crystal & space group & case & method & remark & result \\
\hline
a-InGaZnO$_{4}$ at a low density of 5.24 g/cm³ & - & O atom (bonded to 2 Ga and 1 Zn at 1.81 to 1.99 Å), defect-free, melt-quenched sample 4 & LAK on r²SCAN geometries & such values missed their lab check; a learned potential made the glass & ¹⁷O NMR quadrupolar coupling parameter C_Q 4.67 MHz \\
conversion of adsorbed Mo(NH$_{3}$)Cl$_{5}$ to adsorbed Mo(HCl)(NH$_{2}$)Cl$_{4}$ on Mo/N-terminated β-Mo$_{2}$N(001) & - & - & RPBE//rev-vdW-DF2 & this method puts whole depositions too far uphill & reaction energy for separately adsorbed reactants and products 2.30 eV \\
the aqueous cleavage of the Si-O bond of SiF2-O in the ring SiF2O(SiH2O)3 (a cluster model of SiO2) by HF2⁻ & - & 3 further explicit waters, etchant at 1 mol/L, associative path & ωB97M-V/SMD//B3LYP-D4 & this method missed its lab check & electronic energy change from the isolated reactants to intermediate 3 (adduct) -100.0 kJ mol⁻¹; electronic energy of the fourth saddle point (Si–O dissociation step) relative to the separated-reactant asymptote -79.2 kJ mol⁻¹; ΔE$_{elec}$ of the product complex vs. separated reactants -93.7 kJ mol⁻¹ \\
zinc blende GaP & F-43m & cobalt dopant on a gallium site, defect conc. 1E20/cm3, q = -1, 3 unpaired e⁻, excl. free-carrier scattering & HSE06 (partly with r²SCAN force constants) + T-matrix and Boltzmann transport & the same calculation in r2SCAN missed its lab check on dopants that give free carriers; the defect's scattering is probably a little low; leaves out scattering by the defect's spin or reorientation; the change in the bonds probably reaches beyond the atoms calculated & mean defect scattering rate of 0.5 THz phonons 0.0042 ns⁻¹; mean defect scattering rate of 1 THz phonons 0.069 ns⁻¹; mean defect scattering rate of 1.5 THz phonons 0.37 ns⁻¹; mean defect scattering rate of 2 THz phonons 1.3 ns⁻¹; mean defect scattering rate of 3 THz phonons 8.3 ns⁻¹ \\
gas-phase reaction HfCp2Cl2 + HOSiH2OSiH2OH → Hf(OSiH2OSiH2OH)Cp2Cl + HCl & - & second reactant: a molecular model of a pair of neighbouring silanols; surface modeled: silica & ωB97M-V//ωB97X-D3(BJ) & - & quantum tunnelling correction factor at 100 °C from the Eckart model for the highest transition state 1; quantum tunnelling correction factor at 200 °C from the Eckart model for the highest transition state 1; quantum tunnelling correction factor at 300 °C from the Eckart model for the highest transition state 1; quantum tunnelling correction factor at 400 °C from the Eckart model for the highest transition state 1 \\
reaction Ir(cyclo[CH2CHCHCHCHCH])(EtCp)* → Ir(EtCp)* + cyclo[CH2CHCHCHCHCH]* on Ir(111) & - & - & optB88-vdW//rev-vdW-DF2 & this method puts whole depositions too far uphill & reaction energy for separately adsorbed reactants and products -0.86 eV \\
clean tungsten (110) versus OH-terminated amorphous SiO$_{2}$ (4.1 OH/nm²) & - & initial uptake of (diisopropylamino)silane after the inhibitor aniline (100 Pa; a layer with a one-molecule gap in each cell wherever it stays), partial pressure of the precursor: 10 Pa & transition-state theory on rev-vdW-DF2//r²SCAN+rVV10 (no better than guessing on published processes) & this method missed its lab check on sticking probabilities; first steps on ideal surfaces, not a film's selectivity; one patch of a glass that a learned potential made; the reference surface relaxed to a lower form; the slab has a lower form; this approach missed its lab check on selectivity; uptake on W(110) may be too high & log10 of the uptake rate ratio of W(110) to SiO$_{2}$ at 150 °C 0.1; log10 of the uptake rate ratio of W(110) to SiO$_{2}$ at 250 °C 1.0; log10 of the uptake rate ratio of W(110) to SiO$_{2}$ at 350 °C 1.9 \\
the reaction Al(CH3CH(CH2)CH3)2F* → Al(CH3CH(CH2)CH3)F* + CH3CH(CH2)CH3* on Al/Co-terminated CoAl(110) & - & - & optB88-vdW//rev-vdW-DF2 & this method puts whole depositions too far uphill & reaction energy for separately adsorbed reactants and products -0.19 eV \\
wurtzite Al0.67Sc0.33N with Ga on 16.7% of the cation sites & - & stress-free, one quasi-random Al24Sc16Ga8N48 cell, single domain & HSE & not checked against measurements & elastic modulus C11 309 GPa; elastic modulus C12 148 GPa; elastic modulus C13 131 GPa; elastic modulus C33 217 GPa; elastic modulus C44 98 GPa \\
H-covered Si(001)-2×1 & - & reaction BCl3(g) + H* → BCl2* + HCl(g) (exchange with a surface group; the two bonds swap partners) at a surface Ge atom next to Ge, 2.36 nm² cell & r²SCAN+rVV10 & not checked against measurements & E$_{a}$ from the adsorbed state 1.37 eV; saddle-point energy relative to the separated reactants 1.11 eV; backward barrier from the adsorbed products 0.74 eV; overall barrier height, largest energy difference between any state and a later, higher one, counting desorption 1.37 eV \\
unsupported 8-cation-layer slab model of the (0001) surface of α-Al$_{2}$O$_{3}$ (corundum, R-3c) & - & Miller indices refer to a 4.8 × 4.8 × 13.0 Å cell, 1 O per 20 Å² cell on each surface replaced by 2 F each & r²SCAN+rVV10 & not checked against measurements & surface stress f along the 4.75 Å cell axis (f > 0 for tension) -1.11 N/m; in-plane surface stress normal to the 4.75 Å lattice vector (positive = tensile) -0.22 N/m; absolute value of the shear surface stress τ$_{xy}$ with x parallel to the 4.75 Å lattice vector 0.92 N/m \\
reaction Si2Cl6* → 2 SiCl3* on Ni/Si-terminated NiSi(111) precovered with 2.6 Si per nm² & - & lateral cell area: 1.16 nm² & harmonic transition-state theory on r²SCAN+rVV10//rev-vdW-DF2 & the same calculation in rev-vdW-DF2 missed its lab check on clean surfaces' barriers; only an estimate, as no saddle converged; may be too fast, as any rise to the separated fragments isn't counted & base-10 logarithm of the forward reaction rate constant in s⁻¹ at 200 °C -1.1; base-10 logarithm of the forward reaction rate constant in s⁻¹ at 300 °C 1.4; base-10 logarithm of the forward reaction rate constant in s⁻¹ at 400 °C 3.2; log10 of the reaction probability per incident gas molecule at 300 °C -11.1 \\